Computed values

compound	method	V/N [Å³ per atom]
A-site-ordered perovskite NaCu₃V₄O₁₂	DFT (r2SCAN)	9.4